Computed values

HSE06 gives orthorhombic ordered W0.5Mo0.5 in Cmme, orthorhombic a computed band gap of 0.00 eV.